formula, symmetry, theory, cell volume per atom [Å³ per atom]
monoclinic Cr-Ni-Ir compound CrNi8Ir2, C2/m, r²SCAN, 11